Within r2SCAN on HSE06 geometries, the N_O-N_O complex in cassiterite (SnO2) (charge +1, spin 1/2, about C1 symmetry, nucleus: Sn with 4 O at 1.96 to 2.08 Å and 2 N at 2.09 to 2.14 Å, 2.09 Å from the atom with the most spin) (remark: this charge is never the stable one; the isotropic part lacks core polarization) is found to have a ¹¹⁹Sn isotropic hyperfine parameter of 353 MHz and an anisotropic part (A∥ − a)/2 of the ¹¹⁹Sn hyperfine interaction of -13.4 MHz.